MACE-MPA-0+D3(BJ) (machine-learned potential) run on PbGeO3 (R-3c), neutral O vacancy, 40-atom cell, from the pure elements finished: defect formation energy = 3.17 eV
DFT (PBE) run on rhombohedral ordered GaAs0.25Sb0.75 (R3m), silicon on the gallium site (SiGa) (site 3 of 4), 6.25% Si finished: density of states within about 0.4 eV of the Fermi level = 0.105 states/eV per atom
PBE+D3(BJ) run on trigonal SSeW (P-3m1), two-dimensional crystal, 3 layers (remark: doubtful) finished: ionization potential = 5.17 eV
DFT (PBEsol) run on cubic ordered LiZnSb0.25P0.75 (P-43m) finished: mean electron mass = 0.12 electron masses
PBE+D3(BJ) run on trigonal MoSTe (P-3m1), two-dimensional crystal, 3 layers finished: cleavage energy = 0.60 J/m²
PET-OMat-S (machine-learned potential) run on orthorhombic TaTiSi2 (tantalum titanium silicide) (Cmmm), (100) face, 7.1 Å film finished: surface energy = 1.80 J/m²
DFT (r2SCAN) run on InAs (Pa-3) finished: lattice constant a = 7.475 Å, density = 6.035 g/cm³, mean distance to the nearest neighbour = 2.617 Å, shortest distance between two atoms = 2.617 Å [measured: InAs (F-43m): density 5.61 g/cm³]
MACE-MPA-0 (machine-learned potential) run on tetragonal Hf2Ge (hafnium germanide) (I4/mcm), (101) face, 4.1 Å film finished: surface energy = 1.78 J/m²
r2SCAN+D3(BJ)-ATM run on Cu3NbSe2S2 (Cmm2) (remark: doubtful) finished: mean electron mass = 1.10 electron masses
r2SCAN+D3(BJ) run on trigonal ordered Mg0.25Cd0.25Zn0.5O (P3m1), neutral oxygen-site vacancy (VO) (site 3 of 8), 48-atom cell finished: net spin moment of the cell = 0.000 μB, largest spin moment on one atom = 0.000 μB
PBE+D3 run on Mg2SnO4 (Pbam), (100) surface, 13.0 Å film (remark: doubtful: it includes the strain energy of another functional's geometry) finished: surface energy = 1.87 J/m²
DFT (r2SCAN) run on tetragonal LaRuSi (lanthanum ruthenium silicide) (P4/nmm), arsenic on the silicon site (AsSi), 1 in 8 finished: lattice constant a = 4.244 Å, lattice constant c = 7.195 Å, mean distance from the doped site to its 4 nearest neighbours = 2.509 Å, change in volume per atom = -0.023 %
SevenNet-0 (machine-learned potential) run on tetragonal Ru-Al compound RuAl2 (P4/mmm), neutral interstitial ruthenium (Ru(i)), 24-atom cell, Ru-rich finished: defect formation energy = -0.70 eV
PET-OMAD-S (machine-learned potential) run on monoclinic Zr3Ti2VC6 (zirconium titanium vanadium carbide) (C2/m) finished: bulk modulus = 242 GPa
PET-MAD-S 1.6 (machine-learned potential) run on Mg4GaBi (R-3m) finished: bulk modulus = 43 GPa
PBEsol+D3(BJ) run on tetragonal ordered Zn0.5Cd0.5Te (P-4m2) finished: volume = 30.4 Å³ per atom
DFT (PBE) run on rhombohedral ordered Cd0.5Zn0.5Se0.5Te0.5 (R3m) finished: volume = 29.6 Å³ per atom
DFT (PBEsol) run on monoclinic CaMgO4 (calcium magnesium oxide) (P21/c), (001) face, 5.2 Å film finished: mean distance to the nearest neighbour = 1.722 Å, distance between the film's outermost nuclei = 3.453 Å, shortest distance between two atoms = 1.499 Å
PET-OMat-S (machine-learned potential) run on orthorhombic Cd3CoSe4 (cadmium cobalt selenide) (Amm2) finished: energy of formation = -0.42 eV per atom
DFT (PBE) run on hexagonal CsVBr3 (cesium vanadium bromide) (P63/mmc), (11-20) face, 7.5 Å film (remark: not the ground state) finished: largest spin moment on one atom = 2.718 μB
DFT (r2SCAN) run on FeI2 (iron iodide), two-dimensional crystal, under +0.5% of biaxial strain in its plane (remark: not the ground state) finished: work function = 5.11 eV
PET-MAD-S 1.6 (machine-learned potential) run on MgCu2-type Zn2Zr, neutral zirconium-site vacancy (VZr), 24-atom cell, Zr-rich finished: defect formation energy = 2.36 eV
r2SCAN+rVV10 run on WMoP2Cl2 (P3m1), neutral Mo-on-W antisite, under +2.25% of biaxial strain in the (0001) plane, 24-atom cell finished: calculated widest gap near the Fermi level = 0.487 eV, calculated gap between filled and empty levels = 0.487 eV
DFT (PBEsol) run on tetragonal LaIrP (lanthanum iridium phosphide) (I41md), (110) face, 4.4 Å film finished: mean distance to the nearest neighbour = 2.447 Å, distance between the film's outermost nuclei = 2.991 Å, shortest distance between two atoms = 2.217 Å